Formula, Symmetry, System, Method, Remark, Result
decomposition of surface-bound Ir(cyclo-CH2CHCHCHCHCH) to adsorbed Ir and adsorbed cyclo-CH2CHCHCHCHCH on iridium (111), -, -, harmonic transition-state theory on optB88-vdW//rev-vdW-DF2, the same calculation in rev-vdW-DF2 missed its lab check on barriers, "log10(kf/s⁻¹) at 200 °C 3.5; log10(kf/s⁻¹) at 300 °C 4.8; log10(kf/s⁻¹) at 400 °C 5.7; lg(k_rev/s⁻¹) at 300 °C, site-normalised, unit coverages 7.5"
gaseous Sn(O2CH), -, name: (formato)tin, r²SCAN-D4//ωB97X-D3(BJ), not checked against measurements, ionisation energy (vertical) 7.11 eV; IP_ad 7.02 eV; vertical electron affinity 0.61 eV; AEA (anion rearranges) 1.05 eV; vertical detachment energy of the rearranged anion 1.64 eV
SiO2 layer on Si(110), -, "Si dangling bond (backed by three Si, a centre of the Pb family) near the interface, z = 0.9 Å into Si, with z = 0 at interface 2", DFT (r2SCAN), one site in one model; the same calculation in HSE06 failed its lab check, effective correlation energy U for defect charge q = 0 0.94 eV
"a-SiC:H (42 at.% H, Si40C44H60)", -, "reaction Si-Si + NH3 → Si-NH2 + H-Si of one molecule with one Si-Si bond, at a single typical bond 2.31 Å long, where the attacked atom has 1 Si–H, 2 Si–C and 1 Si–Si bonds and the leaving atom has 2 Si–C and 2 Si–Si, its back-bonds at 103°, 113° and 114° to the reacting bond", transition-state theory on r²SCAN+rVV10, not checked against measurements; the glass is a bond-switching model; other bonds change too; may be several orders of magnitude too high; no tunnelling or back reaction, "intrinsic rate constant at 25 °C with the molecule in place at the bond (log10 of the value in s⁻¹) -36.2; log10 of the rate in s⁻¹, normalized per bond, at the equilibrium gas loading for 1 bar and 25 °C -43.0"
monoclinic ZrO2, P21/c, "C on O's site, charge +2, spin 1, on the O site with 3 Zr at a mean 2.09 Å, about C1 symmetry, nucleus: C with 1 O at 1.32 Å and 3 Zr at 2.37 to 2.44 Å, part of the defect and with the most spin", hybrid DFT (HSE06), this charge is never the stable one; the ground state is unsure, ¹³C isotropic hyperfine parameter a_iso 65.5 MHz; anisotropic ¹³C HFC A_aniso (A∥ = A_iso + 2A_aniso) -31.0 MHz; net spin within the atom's Voronoi cell 1.206 electrons; local s-channel spin population (PAW-sphere projection) 0.039 electrons; Np↑ − Np↓ in the atom's PAW sphere 0.614 electrons
"initially bare Ge(100), with buckled dimers (p(2×2)), after adsorbing 3.1 N per nm²", -, "reaction N(g) → N(surface), 1.28 nm² cell", HSE06//r²SCAN+rVV10, "r2SCAN+rVV10 missed its lab check on metals; a rebuilt layer, which a real surface needn't reach", ΔEr averaged over coverage from 0 to this value -4.58 eV
diamond cubic Si, Fd-3m, "interstitial Si, charge -1, spin 1/2, about C2v symmetry, nucleus: Si with 4 Si at 2.35 to 2.36 Å, 5.99 Å from the atom with the most spin, mean of 4 alike", PBEsol on HSE06 geometries, probably depends on the cell's size; sensitive to the k-mesh; the isotropic part lacks core polarization, isotropic ²⁹Si hyperfine parameter A_iso -10.1 MHz; anisotropic part b of the silicon-29 hyperfine interaction (where A∥ = a + 2b) 0.07 MHz
Ru, P63/mmc, Y on Ru's site at the I1 stacking fault on (0001), PBEsol on r²SCAN geometries, not checked against measurements; the reference site may not be converged, "ΔE_seg (site adjacent to the fault plane, nearest position, negative = segregation favored) -0.616 eV"
α-cristobalite SiO2(101) with 4.9 Q3 silanols (single Si-OH) per nm², -, "reaction O-Hf(C5H5)(NMe2)2* + iPrOH → O-Hf(C5H5)(NMe2)(OiPr)* + HNMe2 (co-reactant's ligand exchange; following O-H* + HfCp(NMe2)3 → O-Hf(C5H5)(NMe2)2* + HNMe2; the grafted Hf is bonded to one O of the surface), 1.63 nm² surface cell", r²SCAN+rVV10, -, "d(H–N) at the TS (bond formed) 1.43 Å; d(Hf–O) at the TS (bond formed) 2.36 Å; R(O-H) in the transition-state geometry, bond broken 1.10 Å; R(Hf-N) in the transition-state geometry, bond broken 2.16 Å; minimum possible magnitude of the imaginary frequency at the saddle point 259 cm-1"
bare RuAl (110) substrate, -, "surface Ru atom (bonded to 6 Al and 4 Ru, and to 2 C of the adsorbate; 0.2 Å above the adsorbate-free surface's top heavy atom; one of 2 alike) beside intact adsorbed (benzene)(1,3-cyclohexadiene)ruthenium, θ = 1.00 nm⁻²", PBEsol ΔSCF on r²SCAN+rVV10 geometries, "its lab check passed, but had no case like this; partly dissociated, with a bond stretched by over 18%; its calibration, in a metal, may not carry over; at best metastable, as a reacted form is lower", "Ru 3d5/2 binding energy (referenced to the Fermi level, calibrated to one measured line) 279.15 eV"
"indium gallium oxide (amorphous, 1 In per 5 Ga)", -, "O atom (bonded to 1 In and 2 Ga; 2.93 Å from the defect) at interstitial H (charge -1; as a hydroxyl; nearest metals Ga at 2.5 Å, In at 2.5 Å, Ga at 2.5 Å, Ga at 2.8 Å and In at 2.9 Å)", DFT (r2SCAN), "not checked against measurements; a learned potential made the glass; metals trap two of the electrons, and in HSE06 such forms are almost never as stable as charge +1; without the cell's charged background, about 0.2 eV higher per unit of positive charge; with the core hole its sign may differ", initial-state oxygen 1s core-electron binding energy minus its mean value in the film without defects -0.22 eV; initial-state chemical shift of the O 1s XPS binding energy from the same atom's defect-free value 0.08 eV
amorphous Si3N4 surface with 4.3 NH2 nm⁻² and 4.3 NH nm⁻², -, "reaction [C2H3O2]* + Hf(NMe2)4 → NMe2* + [C2H3O2]Hf(NMe2)3 (Hf(NMe2)4 = tetrakis(dimethylamido)hafnium) at a full inhibitor layer of acetic acid (bound by AcOH + NH2* → C2H3O2* + NH3; 4.3 per nm²), less one molecule per cell,, 1.16 nm² supercell, gas pressure 10 Pa", transition-state theory on ωB97M-V//r²SCAN+rVV10, "not checked against measurements; from a constrained structure, not a true saddle; its edge-sharing tetrahedra may be unusually reactive; one patch of a glass that a learned potential made; the slab has a lower form; with estimated vibrations", "lg(k/s⁻¹) for the reaction starting from the adsorbed state, 250 °C 0.7"
C15 HfZn2, Fd-3m, -, r²SCAN+rVV10//rev-vdW-DF2, only collinear orders in a small cell were searched, total magnetic moment per formula unit 1.04 Bohr magnetons; max. atomic moment 0.88 Bohr magnetons
Ta in place of one Ni atom 3.8 Å below the Ni-terminated δ-Ni2Si(100) surface, -, axes b < a < c, BEEF-vdW on rescaled rev-vdW-DF2 geometries, "the same calculation in rev-vdW-DF2 missed its lab check on pure metals; the clean slab may be magnetic; a whole plane shifted sideways, so it may depend on the slab's size", "ΔE for host + Ta(s) → host with Ta replacing one Ni + Ni(s, ferromagnetic) 1.36 eV"
gas-phase EI fragmentation NbO(OH)2 + e⁻ → [Nb(OH)2]⁺ + O + 2e⁻, -, -, r²SCAN-D4//ωB97X-D3(BJ), not checked against measurements, 0 K thermochemical threshold energy 14.74 eV
gaseous B(OEt)2, -, name: diethoxoboron, ωB97M-V without VV10//ωB97X-D3(BJ), not checked against measurements, mean static electronic polarizability ⟨α⟩ 11.6 Å³
CHNH* on Cu(111), -, -, RPBE//rev-vdW-DF2, the same calculation in rev-vdW-DF2 missed its lab check, "formation energy referenced to gas-phase CH4, NH3 and H2 3.10 eV"
InN, "P6_3mc, hexagonal", "(0001) intrinsic stacking fault of type I2 with an Cu interstitial, q = +1", DFT (r2SCAN), -, "Q_Bader(Cu), lowest-energy fault site 0.42 e; nearest-neighbor distance of Cu at the most stable fault site 2.113 Å; net atomic charge of Cu from Bader analysis, far from the fault 0.41 e; distance between Cu and its closest neighboring atom, far from the fault 2.066 Å"
Cr substitutional at the Zr site of freestanding single-layer 1T-ZrS2, -, -, r²SCAN+rVV10, depends on the cell's size; not checked against measurements, formation energy when neutral (from bcc Cr and hcp Zr) 3.93 eV
zinc-blende BP, -, "substitutional oxygen on the phosphorus site, 1 × 10²⁰ cm⁻³ neutral defects, each with 1 unpaired spin", HSE06 (partly with r²SCAN force constants) + T-matrix and Boltzmann transport, "the same calculation in r2SCAN missed its lab check; leaves out scattering by the defect's spin or reorientation; from a small supercell, whose images affect the defect strongly", "κL (300 K, defect mass perturbation only) 432 W m⁻¹ K⁻¹; lattice thermal conductivity κL at 300 K including only the force-constant perturbation of the defect 239 W m⁻¹ K⁻¹"
clean tungsten (110) surface, -, "reaction [CH3O3S]* + MoCl5 → Cl* + [CH3O3S]MoCl4* at a full inhibitor layer of methanesulfonic acid (bound by MeSO3H → CH3SO3* + ½ H2; 6.1 per nm²), less one molecule per cell,, 1.48 nm² supercell", r²SCAN+rVV10, the reference layer relaxed to a lower form, Bader net atomic charge of the reacting W at the saddle point 0.22 e; Bader net atomic charge of the reacting O at the saddle point -1.40 e; Bader net atomic charge of the reacting Mo at the saddle point 1.87 e; Bader net atomic charge of the reacting Cl at the saddle point -0.56 e
TaSi2, "P6_222, hexagonal", "migration of the fluorine interstitial, at the highest-energy saddle point for 3D diffusion, F coordinated by 2 Si and 1 Ta", DFT (r2SCAN), -, vibrational quantum of F for the lower of two modes orthogonal to the reaction coordinate (rigid host) 42 meV; upper local-mode energy ħω_⊥ of fluorine transverse to the path (frozen host) 63 meV
"layered hexagonal GaN alloyed with Mg and Si (4.17% and 4.17% of the cation sublattice, respectively), flat layers imposed", -, "zero pressure, one Ga44Mg2Si2N48 SQS", HSE06 on r²SCAN+rVV10 geometries, this method missed its lab check, calculated band gap Eg (counting any defect levels) 2.77 eV
"amorphous mixed oxide of indium, gallium and zinc in the atomic proportions 1:3:2", -, "O atom (bonded to 2 Ga and 1 Zn at 1.84 to 2.01 Å), pristine, quenched model 5", r²SCAN with semicore states, such values missed their lab check; a learned potential made the glass, electric quadrupole coupling constant C_Q of the O-17 nucleus 3.76 MHz
sapphire (Al2O3), -, substitutional arsenic on the oxygen site, hybrid DFT (HSE06), -, "d_min(As–O), q = +5 1.70 Å; distance of the As atom from the lattice site, charge +5 1.16 Å; d_min(As–O), q = +3 1.80 Å; distance of the As atom from the lattice site, charge +3 1.15 Å; d_min(As–O), q = +1 1.96 Å; distance of the As atom from the lattice site, charge +1 0.66 Å"
SiHF3 adsorbed on Mo(321), -, -, rev-vdW-DF2, "this method missed its lab check on binding energies; some starts fell apart, so it may be short-lived", "harmonic-oscillator adsorption free energy at 10 Pa, 200 °C 0.76 eV; harmonic-oscillator adsorption free energy at 10 Pa, 300 °C 0.99 eV; harmonic-oscillator adsorption free energy at 10 Pa, 400 °C 1.20 eV"
fluorinated m-ZrO2(-111) with 18.0 F/nm², -, "reaction Zr(Me2amd)2* + 2 F* → Zr vacancy + ZrF2(Me2amd)2(g) (Me2amd = N,N'-dimethylacetamidinate) at a top Zr atom (originally bonded to already come out onto the surface, 6.4 Å from its site, and has 6 F), for a reconstructed variant of the surface, lateral cell area 1.33 nm²", rev-vdW-DF2//r²SCAN+rVV10, "not checked against measurements; includes a rearrangement of the surface; the surface has many rebuilt forms, and lower ones may exist; the surface is metastable, as it has a lower form", E_des of the etch product 3.07 eV
Ni3Si, "Pm-3m, cubic", "V_Si–C complex, C–Ni coordination number 4, E_f(V_Si) included, reference states: diamond and elemental Si", PBEsol on rescaled r²SCAN geometries, not checked against measurements, dissolution energy neglecting zero-point vibrations 4.65 eV
amorphous HfO2 surface bearing 6.7 OH groups per nm², -, "(cyclopentadienyl)tris(dimethylamido)hafnium adsorbed on a full inhibitor layer of iodoethane (bound by EtI → C2H5* + I*; 1.7 per nm²), less one molecule per cell,, 1.19 nm² supercell, gas pressure 10 Pa", transition-state theory on optB88-vdW//r²SCAN+rVV10, not checked against measurements; one patch of a glass that a learned potential made; with estimated vibrations, "log₁₀ of the equilibrium fractional surface coverage of the undissociated molecule at 250 °C, reactions excluded -1.2"
isolated neutral Ni–Au diatomic system, -, "lowest-energy state found, zero impact parameter, as a function of c.m. collision energy", scalar-relativistic Hartree-Fock, not checked against measurements, r_min at 1000 eV 0.658 Å; r_min at 3000 eV 0.483 Å
Ca5Ag3, "I4/mcm, tetragonal", structure optimized with r2SCAN, PBEsol + Boltzmann transport with a constant mean free path, the same calculation in r2SCAN missed its lab check, "ordinary Hall coefficient for B ∥ a and ωcτ ≪ 1 at 295 K (RH < 0 for electrons) -7.43 ×10⁻¹⁰ m³/C; initial slope dρ_H/dB of the ordinary Hall resistivity at 295 K for B ∥ c (negative if electron-like) 0.082 ×10⁻¹⁰ m³/C; ordinary Hall coefficient R0 in the weak-field limit at 295 K, averaged over directions (negative for electron-like carriers) -4.92 ×10⁻¹⁰ m³/C"
gaseous Si(OEt)2⁺, -, "doublet, cation of: diethoxosilicon", ωB97X-D3(BJ), -, vibrational zero-point energy 3.890 eV